First-principles data

formula; symmetry; system; method; remark; birefringence Δn (ne − no)
δ-TaNO; -; -; DFT-PBEsol; doubtful: two programs disagree under PBEsol; -0.114
Al₅P₂AsN₂; I4̄m2; at 6 GPa; DFT-r2SCAN; doubtful: two programs disagree under PBEsol; 0.091
SrMg₂H₆; P4/mmm; -; DFT-r2SCAN; doubtful: two programs disagree under PBEsol; -0.093
SrMg5P4; P-3m1; -; DFT-PBEsol; doubtful: two programs disagree under PBEsol; 0.096
AgBGeO₄; I4̄; -; DFT-PBEsol; -; -0.012
LuGaB₂O₆; R3̄; -; DFT-PBEsol; -; -0.099
zinc-blende CdTe; F-43m; -; DFT-r2SCAN; -; 0.000
Ca3AsBrCl2; P4/mmm; -; GAM; doubtful; -0.058
NaAgTiF6; P312; -; DFT-PBEsol; doubtful: two programs disagree under PBEsol; -0.124
Ag₃TaSSe₃; R3m; -2.25% biaxial strain in the (0001) plane, other dimensions held; DFT-r2SCAN; doubtful: two programs disagree under PBEsol; 0.046
MgZn₂F₆; P3̄1m; at 8 GPa; DFT-PBEsol; doubtful: two programs disagree under PBEsol; -0.046
CaHfN₂; P4/nmm; -; DFT-r2SCAN; doubtful: two programs disagree under PBEsol; 0.022
MgLa₂GeO₆; R3̄; -; DFT-PBEsol; doubtful: two programs disagree under PBEsol; -0.045
Mg₂CdZnTe₄; P4̄m2; at 3 GPa; DFT-PBEsol; doubtful: two programs disagree under PBEsol; -0.042
half-Heusler TiPtGe; F-43m; -; DFT-PBEsol; -; 0.000
Mg₅Zn₂O₇; I4/mmm; -; DFT-PBEsol; -; -0.027
NaLaOsH₆; F4̄3m; -; HLE16; -; 0.000
RaMgPH; P3m1; +1% biaxial strain in the (0001) plane, other dimensions held; DFT-r2SCAN; doubtful: two programs disagree under PBEsol; -0.083
YCuOTe; P4/nmm; -; DFT-PBEsol; doubtful: two programs disagree under PBEsol; -0.242
Al5P3As2; R3m; -; DFT-PBEsol; -; -0.003
LiTlS; P3m1; -; DFT-r2SCAN; doubtful: two programs disagree under PBEsol; -0.033
Zn₂SiS₄; Fd3̄m; -; DFT-r2SCAN; -; 0.000
RbMgAgTe₂; I4̄m2; -1% uniaxial strain along [001]; DFT-r2SCAN; doubtful: two programs disagree under PBEsol; -0.144
Cd₃ZnSe₄; P4̄3m; at 10 GPa; DFT (LDA); -; 0.000